{"formula": "ordered Hg0.5Zn0.5S", "sg": "I-42d, #122", "case": "light: 638, lifetime: 1, gap: HSE06, bands: semilocal, shift: 0.12", "xc": "HSE06, with r2SCAN's spin-orbit correction and a shift set by hand", "remark": "with an input set by hand", "theoretical bandgap of the PV cell absorber [eV]": 1.77}
{"formula": "Cr8B", "sg": "Pmmn, #59", "xc": "r2SCAN", "density [g/cm^3]": 6.65, "decomposition energy ΔEd (compound minus competing phases) [meV atom⁻¹]": 10, "atomisation energy per atom [eV atom⁻¹]": 3.87, "total DOS at the Fermi energy [per eV per atom]": 0.23}
{"formula": "KIn3Al4Se8", "sg": "P1, #1", "xc": "HSE06", "theoretical minimum direct band gap [eV]": 1.99, "theoretical fundamental gap including spin–orbit effects [eV]": 1.73}
{"formula": "Zn3PtO5", "sg": "Pmn21", "xc": "r2SCAN", "cell volume per atom [Å³ per atom]": 12.1}